{"formula": "gaseous GeF(hmds)", "case": "name: (bis(trimethylsilyl)amido)fluorogermanium", "xc": "ωB97M-V//ωB97X-D3(BJ)", "Ge 4p share of the extra electron's orbital in the relaxed anion [%]": 87, "F 2p share of the extra electron's orbital in the relaxed anion [%]": 4, "root-mean-square radius of the extra electron's orbital in the relaxed anion [Å]": 2.0}